{"formula": "Ag3GeF6", "sg": "Pnnm", "xc": "r2SCAN", "worst-axis ρ0λ [×10⁻¹⁶ Ω m²]": 49.1}